Calculated properties

We ran r²SCAN+rVV10 on cubic CsI$_{3}$Pb and found that its magnetic moment per atom is 0.0 μB per atom.